crystal & symmetry & case & functional & valence band maximum below the vacuum level [eV] \\
\hline
magnesium metagermanate & P21/m, monoclinic & freestanding sheet, N = 2 layers & HSE06+D3 & 9.15 \\
YTaIr2Sb2 & Pmn21, orthorhombic & (010)-oriented surface, t_film = 9.0 Å & DFT-LDA & 3.29 \\